{"formula": "Au₆Ca₂Si₃(10-11) surface", "sg": "P-62m, No. 189", "xc": "r2SCAN meta-GGA", "surface formation energy [J m-2]": 0.97}
{"formula": "ThSrBa₂Te₇(010) surface", "sg": "Imm2, No. 44", "xc": "r2SCAN+rVV10", "surface formation energy [J m-2]": 0.43}
{"formula": "Gd2SnI2", "sg": "R-3m", "case": "(0001) surface", "xc": "r2SCAN+rVV10", "surface formation energy [J m-2]": 0.11}
{"formula": "B2 GaRh(211) surface", "sg": "Pm-3m, No. 221", "xc": "r2SCAN meta-GGA", "surface formation energy [J m-2]": 1.49}
{"formula": "ScPt2", "sg": "I41/amd", "case": "(114) surface", "xc": "r2SCAN meta-GGA", "surface formation energy [J m-2]": 1.87}
{"formula": "Ba₂S(111) surface", "sg": "P4/nmm, No. 129", "xc": "r2SCAN meta-GGA", "surface formation energy [J m-2]": 0.37}
{"formula": "Ru₂Ta(001) surface", "sg": "I4/mmm, No. 139", "xc": "r2SCAN meta-GGA", "surface formation energy [J m-2]": 2.10}
{"formula": "InNaSe₂(10-17) surface", "sg": "R-3m, No. 166", "xc": "r2SCAN meta-GGA", "surface formation energy [J m-2]": 0.35}
{"formula": "NiLaC₂(100) surface", "sg": "Amm2, No. 38", "case": "NSP calculation", "xc": "r2SCAN meta-GGA", "surface formation energy [J m-2]": 1.55}
{"formula": "TlSe-type InTlS₂(110) surface", "xc": "r2SCAN meta-GGA", "surface formation energy [J m-2]": 0.16}
{"formula": "HT-clinoenstatite MgSiO₃(110) surface", "xc": "r2SCAN meta-GGA", "surface formation energy [J m-2]": 1.05}
{"formula": "Th₂C(10-17) surface", "sg": "R-3m, No. 166", "xc": "r2SCAN meta-GGA", "surface formation energy [J m-2]": 1.03}
{"formula": "Ti₂K₂O₅(111) surface", "sg": "C2/m, No. 12", "xc": "r2SCAN meta-GGA", "surface formation energy [J m-2]": 0.55}
{"formula": "Al₂TeS₂(114) surface", "sg": "I4₁md, No. 109", "xc": "r2SCAN+rVV10", "remark": "perhaps lowered by a distortion", "surface formation energy [J m-2]": 0.84}
{"formula": "V₂Nb₄Si₅(130) surface", "sg": "Ibam, No. 72", "xc": "r2SCAN meta-GGA", "surface formation energy [J m-2]": 2.40}
{"formula": "CdPtEr₄(100) surface", "sg": "F-43m, No. 216", "xc": "r2SCAN meta-GGA", "surface formation energy [J m-2]": 1.28}
{"formula": "Pd₅Fe₂(201) surface", "sg": "C2/c, No. 15", "xc": "r2SCAN meta-GGA", "surface formation energy [J m-2]": 1.58}
{"formula": "orthorhombic CoMnSi(101) surface", "xc": "r2SCAN meta-GGA", "surface formation energy [J m-2]": 1.88}
{"formula": "Co₂Fe₇(01-12) surface", "sg": "P-3m1, No. 164", "xc": "r2SCAN meta-GGA", "surface formation energy [J m-2]": 2.71}
{"formula": "TlBe₂Zr₂(210) surface", "sg": "P4/mbm, No. 127", "xc": "r2SCAN meta-GGA", "surface formation energy [J m-2]": 1.98}
{"formula": "CaBiO3", "sg": "P21/c", "case": "(11-3) surface", "xc": "r2SCAN+rVV10", "surface formation energy [J m-2]": 0.97}
{"formula": "Cu2MnTe3", "sg": "Fdd2", "case": "(101) surface", "xc": "r2SCAN meta-GGA", "surface formation energy [J m-2]": 0.23}
{"formula": "Ti2CAs", "sg": "P63/mmc", "case": "(10-12) surface", "xc": "r2SCAN meta-GGA", "surface formation energy [J m-2]": 1.80}
{"formula": "Bi₄Hg₃Sb₂(011) surface", "sg": "P-1, No. 2", "xc": "r2SCAN+rVV10", "surface formation energy [J m-2]": 0.44}
{"formula": "InMg₂AgSe₄(31-1) surface", "sg": "Cm, No. 8", "xc": "r2SCAN+rVV10", "surface formation energy [J m-2]": 0.55}
{"formula": "VPaO₅(100) surface", "sg": "Pbcm, No. 57", "xc": "r2SCAN meta-GGA", "surface formation energy [J m-2]": 0.83}
{"formula": "Mg2CdZn2Se5", "sg": "Imm2", "case": "(010) surface", "xc": "r2SCAN meta-GGA", "surface formation energy [J m-2]": 0.41}
{"formula": "Ga₆Ir₇Y₄(111) surface", "sg": "Im-3m, No. 229", "xc": "r2SCAN meta-GGA", "surface formation energy [J m-2]": 1.58}
{"formula": "Au₃AsSe₄(010) surface", "sg": "Pmn2₁, No. 31", "xc": "r2SCAN+rVV10", "surface formation energy [J m-2]": 0.18}
{"formula": "pyrophanite (TiMnO₃)", "case": "(10-14) facet", "xc": "r2SCAN+U", "surface formation energy [J m-2]": 0.98}
{"formula": "Zr₂LiSb₃(110) surface", "sg": "P-4m2, No. 115", "xc": "r2SCAN+rVV10", "surface formation energy [J m-2]": 0.89}
{"formula": "AgLa₄Te₃(121) surface", "sg": "P2/c, No. 13", "xc": "r2SCAN+rVV10", "surface formation energy [J m-2]": 0.66}